[HSE] FeSeS (Pmn2_1), +1.2% biaxial strain in the (100) plane: computed E_gap = 1.63 eV
[HSEsol] ordered Ta0.5Nb0.5Sb (Imm2): computed E_gap = 0.00 eV